formula  symmetry  case  method  remark  result
LaYInGa  -  (110)-cut slab, approximately 8 Å thick, with Tl on the outermost In sites  DFT (r2SCAN)  -  density of states within about 0.2 eV of the Fermi energy 1.077 states/eV per atom
Mg₃Zn₂Sn(110) surface  P4/mmm, No. 123  slab thickness = 11.7 Å  DFT (r2SCAN)  -  mean nearest-neighbour (NN) spacing 2.876 Å; distance between the top and bottom atomic planes of the slab 9.670 Å; minimum interatomic distance 2.792 Å
ZrRhAs(110) surface  F4̄3m, No. 216  slab thickness = 10.7 Å  r2SCAN+rVV10  -  E_vac − E_CBM 3.84 eV
ordered In₀.₄Ga₀.₆As₀.₈Sb₀.₂  F222, No. 22  -  hybrid DFT (HSE06)  -  calculated largest eigenvalue gap in the neighborhood of the Fermi level 0.406 eV; calculated energy of the lowest unoccupied state relative to the highest occupied state 0.406 eV
In4TeS3  Fmm2  -  DFT (r2SCAN)  -  volume per atom 28.1 Å³/atom
VIn7Se8  Pm  middle pair  HSE06+D3(BJ)  doubtful: it includes the strain energy of another functional's geometry  pair association energy (negative favors association) 0.077 eV
face-centered cubic nickel  -  Sn_Ni defect, substitution level 1/27  DFT (r2SCAN)  -  substitution energy 0.32 eV
BaAgBiSe₃  P2₁/m, No. 11  Sn_Bi defect, substitution level 1/4  B1WC  doubtful: the run may have ended in a false, metastable or unconverged electronic or spin state  calculated largest eigenvalue gap in the neighborhood of the Fermi level 0.725 eV; calculated energy of the lowest unoccupied state relative to the highest occupied state 0.000 eV; total spin magnetic moment of the cell 0.499 μ_B; largest on-site spin moment 0.104 μ_B
CsRbPdSe₂  C2/m, No. 12  -  SevenNet-l3i5+D3(BJ) (machine-learned potential)  -  volume per atom 30.7 Å³/atom
Hf₄GeC₂Bi  P6̄m2, No. 187  -  DFT (r2SCAN)  -  density of states within about 0.4 eV of the Fermi energy 0.398 states/eV per atom
A15 V₃Pd  -  -  DFT-PBEsol  -  bulk elastic modulus 216 GPa
Ni₅Ge₂  Cccm, No. 66  neutral V_Ge defect, 28-site supercell  vdW-DF2  -  density of states within about 0.4 eV of the Fermi energy 0.836 states/eV per atom
MgIr3  I4/mmm  neutral H interstitial, 32-atom cell, Ir-rich  DFT-PBEsol  -  E_f 0.19 eV
VNbO4  Pmma  -  DFT (r2SCAN)  -  largest on-site spin moment 1.398 μ_B
Mg₃BN₃ (magnesium boron nitride)  P4/mmm, No. 123  Re_Mg defect (4-fold site), substitution level 1/24  DFT (r2SCAN)  -  substitution energy 3.89 eV
ordered BaIn₀.₅Ga₁.₅  Fmmm, No. 69  -  DFT (LDA)  -  density of states within about 0.4 eV of the Fermi energy 0.650 states/eV per atom